Computed values

Crystal; System; Theory; Remark; ε(+4/+3) − E_VBM, a-InGa3Zn2O8 [eV]
complex of one oxygen vacancy and 2 hydrogen atoms near the a-Al2O3/a-InGa3Zn2O8 interface; distance from interface 1 into the amorphous InGa3Zn2O8: 2.6 Å; TASK; "one site in one model; a metastable level in HSE06; the glass itself may hold the carrier; the passivant doesn't stay bonded at the defect; includes a wider rearrangement of the stack; an unsure charge correction; its depth differs with its charge; the same calculation in HSE06 missed its lab check"; 2.40